First-principles data

DFT (r2SCAN) gives KVO2(SeO4)·3H2O (space group P21) a Pugh's ductility index (B/G) of 1.78, a longitudinal wave speed cL of 4.51 km/s, a transverse sound velocity of 2.55 km/s, an average elastic wave velocity vm of 2.84 km/s, a characteristic Debye temperature Θ of 380 K and a minimal lattice thermal conductivity (k_min) of 1.1 W/(m·K).